TlCaHgBr5 [C2/c] was studied in r2SCAN+rVV10, where its 6s-projected electron count per Tl site in the occupied bands equals 2.0, its occupied Tl 6s band center relative to the valence band maximum equals -3.11 eV, its 6p-projected electron count per Tl site in the occupied bands equals 0.8, its 5d-projected electron count per Hg site in the occupied bands equals 10, its occupied Hg 5d band center relative to the valence band maximum equals -5.57 eV and its 4p-projected electron count per Br site in the occupied bands equals 5.6.

Within r²SCAN, CaNiRu [Imma] is found to have a magnetic moment of 0.27 Bohr magnetons per atom.

Within r²SCAN, EuZrSe3 [Pnma] is found to have an ε″ (interband, 0.5 eV) of 7.2, an ε″ (interband, 0.75 eV) of 3.5, an ε″ (interband, 1 eV) of 3.9, an ε″ (interband, 1.25 eV) of 1.6, an ε″ (interband, 1.5 eV) of 2.9 and an ε″ (interband, 2 eV) of 3.2.

Within r²SCAN, CaPdPtIn2 [P4/nmm] is found to have a ħω_p of 4.23 eV, an rms Fermi velocity ⟨v_F²⟩^(1/2) of 5.75 ×10⁵ m/s, a ρ0 × λ of 17.3 ×10⁻¹⁶ Ω m², a minimum plasma frequency of 3.70 eV, a plasma frequency along the direction where it is highest of 4.47 eV and a figure of merit ρλ along the optimal transport axis of 15.0 ×10⁻¹⁶ Ω m².